First-principles data

DD-RSH-CAM predicts that P replacing Sn (PSn) in romarchite (SnO) has a distance from the P atom to its nearest neighbour, O (charge +1) of 1.61 Å and a displacement of the P atom from the lattice site (charge +1) of 0.62 Å.
DD-RSH-CAM predicts that P replacing O (PO) in polar orthorhombic ZrO2 (site 4a, local environment Zr: 3, O: 1, mean bond length at the site 2.23 Å) has a distance from the P atom to its nearest neighbour, O (charge +5) of 1.56 Å, a displacement of the P atom from the lattice site (charge +5) of 1.17 Å, a distance from the P atom to its nearest neighbour, O (charge +3) of 1.62 Å, a displacement of the P atom from the lattice site (charge +3) of 1.18 Å, a distance from the P atom to its nearest neighbour, O (charge +1) of 1.70 Å and a displacement of the P atom from the lattice site (charge +1) of 0.79 Å.
DFT-HSE06 predicts that P on Ce's site in ceria (CeO2) (Fm-3m) (remark: this charge state isn't settled) has a distance from the P atom to its nearest neighbour, O (charge +1) of 1.57 Å, a displacement of the P atom from the lattice site (charge +1) of 0.00 Å, a distance from the P atom to its nearest neighbour, O (charge 0) of 1.57 Å and a displacement of the P atom from the lattice site (charge 0) of 0.00 Å.
DFT-r2SCAN predicts that P on Ti's site in tetragonal PbTiO3 (P4mm) has a distance from the P atom to its nearest neighbour, O (charge +1) of 1.53 Å, a displacement of the P atom from the lattice site (charge +1) of 0.47 Å, a distance from the P atom to its nearest neighbour, O (charge 0) of 1.53 Å, a displacement of the P atom from the lattice site (charge 0) of 0.47 Å, a distance from the P atom to its nearest neighbour, O (charge -1) of 1.59 Å and a displacement of the P atom from the lattice site (charge -1) of 0.42 Å.
DFT-r2SCAN predicts that P replacing Pb (PPb) in TiZrPb2O6 (R3m, rhombohedral) (3a site, CN = 9 (O), d_avg = 2.77 Å) (remark: this charge state isn't settled) has a distance from the P atom to its nearest neighbour, O (charge +3) of 1.51 Å, a displacement of the P atom from the lattice site (charge +3) of 1.11 Å, a distance from the P atom to its nearest neighbour, O (charge +1) of 1.64 Å, a displacement of the P atom from the lattice site (charge +1) of 0.83 Å, a distance from the P atom to its nearest neighbour, O (charge 0) of 1.64 Å and a displacement of the P atom from the lattice site (charge 0) of 0.80 Å.
DFT-HSE06 predicts that P replacing O (PO) in periclase (MgO) has a distance from the P atom to its nearest neighbour, O (charge +5) of 1.58 Å, a displacement of the P atom from the lattice site (charge +5) of 1.64 Å, a distance from the P atom to its nearest neighbour, O (charge +3) of 1.68 Å, a displacement of the P atom from the lattice site (charge +3) of 1.53 Å, a distance from the P atom to its nearest neighbour, Mg (charge +1) of 2.34 Å and a displacement of the P atom from the lattice site (charge +1) of 0.00 Å.
DD-RSH-CAM gives P replacing Zr (PZr) in orthorhombic perovskite ZrPbO3 (Pbam, orthorhombic) (remark: this charge state isn't settled) a distance from the P atom to its nearest neighbour, O (charge +1) of 1.52 Å, a displacement of the P atom from the lattice site (charge +1) of 0.79 Å, a distance from the P atom to its nearest neighbour, O (charge -1) of 1.56 Å and a displacement of the P atom from the lattice site (charge -1) of 0.69 Å.
DFT-r2SCAN gives P replacing O (PO) in ZrHfO4 (P21, monoclinic) (ordered alloy, 2a site coordinated by 2 Zr, 1 Hf and 1 O at an average distance of 2.21 Å) a distance from the P atom to its nearest neighbour, O (charge +5) of 1.59 Å, a displacement of the P atom from the lattice site (charge +5) of 1.42 Å, a distance from the P atom to its nearest neighbour, O (charge +3) of 1.65 Å, a displacement of the P atom from the lattice site (charge +3) of 1.14 Å, a distance from the P atom to its nearest neighbour, O (charge +1) of 1.74 Å and a displacement of the P atom from the lattice site (charge +1) of 0.76 Å.
DFT-r2SCAN predicts that P replacing Be (PBe) in alpha-BeO has a distance from the P atom to its nearest neighbour, O (charge -1) of 1.90 Å, a displacement of the P atom from the lattice site (charge -1) of 0.43 Å, a distance from the P atom to its nearest neighbour, O (charge -2) of 1.70 Å, a displacement of the P atom from the lattice site (charge -2) of 0.77 Å, a distance from the P atom to its nearest neighbour, O (charge -3) of 1.84 Å and a displacement of the P atom from the lattice site (charge -3) of 0.85 Å.
DFT-HSE06 gives P on O's site in alpha-quartz SiO2 (P3221) (remark: this charge state isn't settled) a distance from the P atom to its nearest neighbour, O (charge +5) of 1.69 Å, a displacement of the P atom from the lattice site (charge +5) of 1.65 Å, a distance from the P atom to its nearest neighbour, O (charge +3) of 1.79 Å, a displacement of the P atom from the lattice site (charge +3) of 1.46 Å, a distance from the P atom to its nearest neighbour, O (charge +2) of 1.84 Å and a displacement of the P atom from the lattice site (charge +2) of 1.07 Å.
DFT-HSE06 gives P replacing Nb (PNb) in ferroelectric NbLiO3 (R3c, rhombohedral) (remark: this charge state isn't settled) a distance from the P atom to its nearest neighbour, O (charge +4) of 1.52 Å, a displacement of the P atom from the lattice site (charge +4) of 0.68 Å, a distance from the P atom to its nearest neighbour, O (charge +2) of 1.52 Å, a displacement of the P atom from the lattice site (charge +2) of 0.70 Å, a distance from the P atom to its nearest neighbour, O (charge 0) of 1.52 Å and a displacement of the P atom from the lattice site (charge 0) of 0.51 Å.